Computed values

At the the Boltzmann equation for a metal (r²SCAN, scaled by Ziman's formula, with PBEsol's spin-orbit correction) level, BaLaPb in I4/mmm, tetragonal shows a phonon contribution to the resistivity at 77 K from Ziman's formula with the r2SCAN functional and any spin-orbit coupling (SOC) correction of 66.65 uOhm cm. At the the Boltzmann equation for a metal (r²SCAN, scaled by Ziman's formula, with PBEsol's spin-orbit correction) level, pyrite-type PtBi2 in Pa-3 shows a phonon contribution to the resistivity at 77 K from Ziman's formula with the r2SCAN functional and any spin-orbit coupling (SOC) correction of 7.61 uOhm cm.